First-principles data

According to transition-state theory on RPBE//r2SCAN+rVV10, the reaction O-H* + O-ZnCl* → (O)2Zn* + HCl (later ligand exchange; following O-H* + ZnCl2 → O-ZnCl* + HCl; the grafted Zn is bonded to one O and one OH of the surface) on a-SiO₂ with 4.1 OH/nm² (1.45 nm² surface cell) (remark: r2SCAN+rVV10 missed its lab check on barriers; a lower path may exist; may be largely strain; one patch of a glass that a learned potential made; the products lie above the transition state; the saddle may be that of another motion) has a log10(k/s⁻¹) at 100 °C of -8.7, a log10(k/s⁻¹) at 200 °C of -4.0, a log10(k/s⁻¹) at 300 °C of -0.9 and a log10(k/s⁻¹) at 400 °C of 1.2.